DFT results

Compound, Space group, experiment, Method, Result
monoclinic K2Cu5(OH)4Cl8·2H2O, Pc, -, r²SCAN+U, occupation n_3p per K atom 6.0; K 3p-band center vs. VBM (occupied states) -11.35 eV; occupation n_3d per Cu atom 9.2; Cu 3d-band center vs. VBM (occupied states) -3.45 eV; occupation n_2p per O atom 5.1; O 2p-band center vs. VBM (occupied states) -4.12 eV
monoclinic Be1 F2 H6 N2, P21/c, -, r²SCAN+rVV10, stiffness coefficient c11 51.9 GPa; stiffness coefficient c12 12.1 GPa; stiffness coefficient c13 19.9 GPa; stiffness coefficient c22 32.6 GPa; stiffness coefficient c23 14.3 GPa; stiffness coefficient c33 75.3 GPa
monoclinic Au2 Pd3 Sc4, C2/m, -, r²SCAN, volume per atom 18.1 Å^3/atom
orthorhombic F4 Mn1 Zn1, Pnc2, -, r²SCAN+U, magnetic moment per atom 0.00 μB per atom
trigonal Al2 Mg1 Pd2 Ti1, P-3m1, -, r²SCAN, Mg-site Vzz -1.40 ×10²¹ V/m²; quadrupole asymmetry parameter for magnesium 0.01; magnitude of the Mg quadrupole coupling constant 6.72 MHz; frequency of the uppermost Mg NQR line 2.02 MHz; Ti-site Vzz -2.15 ×10²¹ V/m²; quadrupole asymmetry parameter for titanium 0.07
tetragonal Ag2 Bi1 Mg2, P4/mbm, -, r²SCAN, N(EF) 0.44 per eV per atom
tetragonal P3 Si1 Ti2, P-4m2, -, r²SCAN, Ti-site Vzz 1.33 ×10²¹ V/m²; quadrupole asymmetry parameter for titanium 0.46; magnitude of the Ti quadrupole coupling constant 7.93 MHz; frequency of the uppermost Ti NQR line 1.66 MHz; Si-site Vzz -6.50 ×10²¹ V/m²; quadrupole asymmetry parameter for silicon 0.00
monoclinic Ag1 Co1 Se4, P2/m, -, r²SCAN, N(EF) 0.20 per eV per atom
hexagonal Mg1 O1, P63mc, -, r²SCAN, ab-plane hole mass 9.3 m₀; c-axis hole effective mass 1.3 m₀
rhombohedral Ba2 Bi1 Br1, R-3m, -, r²SCAN shifted to the HSE06 gap + spin-orbit coupling, theoretical absorption edge offset above Eg 0.29 eV; direct optical absorption onset E_onset at 10 μm⁻¹ 1.70 eV; optical absorption coefficient for vertical transitions at a wavelength of 589 nm 19 per μm; theoretical maximum power conversion efficiency of a 0.5 μm thick solar cell from direct absorption 21.9 %
FrCrTe2, R3m, -, HSE06, theoretical Eg (direct) 1.52 eV; theoretical Eg (with SOC) 0.74 eV
monoclinic Ba2 Mg3 Pd2, C2/m, -, r²SCAN, color coordinate L* 79; redness (a*) 3; color parameter b* 7; metric chroma C*ab 7
hexagonal Cu1 In5 Y3, P-62m, -, r²SCAN, absorptive part of the interband relative permittivity at 3 eV 18; absorptive part of the interband relative permittivity at 5 eV 6.6
Cr2Se3, P-1, -, r²SCAN, "bare plasma frequency ωpl 1.01 eV; rms electron group velocity at EF 2.28 ×10⁵ m/s; ρ0 × λ 118 ×10⁻¹⁶ Ω m²; ωp,min 0.72 eV; max. plasma freq. 1.28 eV; resistivity scaling figure of merit ρλ for the best axis 78.5 ×10⁻¹⁶ Ω m²"
orthorhombic Hg1 Se1, Pnma, "Hg1 Se1 (zinc blende, F-43m): electron mass = 0.03 m_e", r²SCAN+rVV10, effective electron mass in the b direction 0.075 m₀; me* along c 0.18 m₀; effective mass of electrons along the crystallographic a axis 0.75 m₀
tetragonal Fe3 Ni12 Rh1, P4/mmm, -, r²SCAN, theoretical band gap 0.00 eV